Calculated properties

Task: estimate the HSE result for BaAu2As2 in C2/m.
Answer: bandgap calculated with spin–orbit coupling (SOC) 0.00 eV

Task: estimate the r²SCAN result for Y8PtGa2 in C2/m.
Answer: bandgap calculated with spin–orbit coupling (SOC) 0.00 eV

Q: What does r²SCAN give for Sc3RhPd2Sn3 in P-62m, #189?
A: The bandgap calculated with spin–orbit coupling (SOC) is 0.00 eV.

Task: estimate the HSE result for Re6P13 in R-3, #148.
Answer: bandgap calculated with spin–orbit coupling (SOC) 0.00 eV